Task: estimate the rev-vdW-DF2 result for the reaction Ru(C2H5)Cp(CO)2* → RuCp(CO)2* + C2H5* on Ru(0001) precovered with 10.1 H per nm² (simulation cell of 1.59 nm² in the surface plane) (remark: the search may have missed a lower arrangement of the layer).
Answer: d_TS(Ru-C), breaking bond 2.61 Å, rigid-slab imaginary frequency at the first-order saddle point, given as a positive number 322 1/cm, transition-state net Bader charge of the adsorbate -0.73 e and zero-point energy correction to the forward activation energy -0.10 eV